Computed values

## ThAu2Si2 in I4/mmm
PBE results
net moment: 0.00 μB per atom

## ScPt4Al in P4/mmm
r2SCAN results
net moment: 0.00 μB per atom

## BaSiO3 in R-3
r2SCAN results
net moment: 0.00 μB per atom

## tetragonal Rh2TiAl in P4/mmm, tetragonal
r2SCAN results
net moment: 0.00 μB per atom